Calculated properties

compound & symmetry & functional & isotropic Poisson ratio (VRH) & polycrystalline P-wave velocity [km/s] & transverse wave speed cT in a polycrystalline solid [km/s] & Debye temperature from elastic constants [K] \\
\hline
HfSc₂O & Cmmm, no. 65 & DFT-PBEsol & 0.259 & 5.158 & 2.941 & 380.3 \\
SnOs₂Ti & Fm3̄m, no. 225 & HSEsol & 0.268 & 5.685 & 3.198 & 428.9 \\
GaSc₃O & Pm3̄m, no. 221 & DFT (LDA) & 0.237 & 6.939 & 4.071 & 540.2 \\
Pt₄RuTa & F4̄3m, no. 216 & DFT-PBEsol & 0.307 & 4.834 & 2.550 & 338.2 \\